Simulation summary

clean Cu(111) surface, full inhibitor layer of 1,3-diisopropylimidazol-2-ylidene (bound by IiPr → IiPr*), 1.48 nm² surface unit cell, packing density 1.3 molecules/nm² by r2SCAN+rVV10 -> mean d_C-Cu at the adsorbate-surface interface 2.01 Å, mean Bader charge summed over the atoms of a molecule's largest adsorbed fragment 0.04 e, change in the cell's dipole moment from the uninhibited surface (positive if its positive end points outward) 1.84 e Å